In2AlGaTe4 (I-42m) by GGA-PBEsol -> formation energy per atom -0.30 eV/atom
SrCa3Au4P4 (C2/m) by GGA-PBEsol -> formation energy per atom -0.93 eV/atom
Mg2YAg3 (P4/mmm) by HSE06 hybrid DFT -> formation energy per atom -0.26 eV/atom
ordered GeSe0.5Te0.5 (No. 25) by SCAN -> formation energy per atom -0.09 eV/atom
Ni3InSn2 (P6/mmm) by r2SCAN meta-GGA -> formation energy per atom -0.24 eV/atom
TiNi (nitinol) (No. 62) by r2SCAN meta-GGA -> formation energy per atom -0.41 eV/atom [observed: TiNi (phase not stated): formation enthalpy = -15.9 kcal/mol (298 K)]
BeCd2ZnTe4 (R3m) by r2SCAN+D3(BJ) (remark: doubtful: it includes the strain energy of another functional's geometry) -> formation energy per atom -0.44 eV/atom
AsTaO4 (No. 30) by r2SCAN meta-GGA -> formation energy per atom -2.21 eV/atom
B7N6Sb (R3m) by rSCAN (remark: doubtful: it includes the strain energy of another functional's geometry) -> formation energy per atom -0.72 eV/atom
WSi2C3 (P63mc) by r2SCAN+SOC -> formation energy per atom 0.06 eV/atom
Hg4SSeTe2 (I-42m) by GGA-PBEsol -> formation energy per atom -0.16 eV/atom
Sn2Ta (No. 140) by PET-OMat-S (machine-learned potential) -> formation energy per atom 0.01 eV/atom
ordered K0.5Li0.5MgBi (No. 99) by r2SCAN meta-GGA -> formation energy per atom -0.52 eV/atom
Al2Au2MgBa (No. 164) by r2SCAN-L -> formation energy per atom -0.57 eV/atom
MgHg4Te5 (R3m) by MS1 -> formation energy per atom -0.38 eV/atom
Al3YO6 (No. 148) by MACE-MPA-0 (machine-learned potential) -> formation energy per atom -3.14 eV/atom
Li2MgBr3Cl (Amm2) by BLYP (remark: doubtful: it includes the strain energy of another functional's geometry) -> formation energy per atom -1.71 eV/atom
RbCuO (I4/mmm) by r2SCAN+D3(BJ)-ATM -> formation energy per atom -1.07 eV/atom
HfZrO (P3m1) by HSE06 hybrid DFT -> formation energy per atom -1.80 eV/atom
AlCu2BSe4 (No. 82) by HSE06 hybrid DFT -> formation energy per atom -0.51 eV/atom
InIrO4 (No. 109) by GGA-PBEsol -> formation energy per atom -1.07 eV/atom
Co3RuSc2 (No. 166) by vdW-DF (remark: doubtful: it includes the strain energy of another functional's geometry) -> formation energy per atom -0.39 eV/atom
La3As2Bi (P-3m1) by rMS-RPBEl (remark: doubtful: it includes the strain energy of another functional's geometry) -> formation energy per atom -1.43 eV/atom
MgPb3S4 (C2/m) by DFT-LDA (remark: doubtful: it includes the strain energy of another functional's geometry) -> formation energy per atom -0.80 eV/atom